Simulation summary

r²SCAN+rVV10 predicts that the (100) surface of Zn2SiSe4 [I-42m] has a surface energy per unit area of 0.5 J/m^2.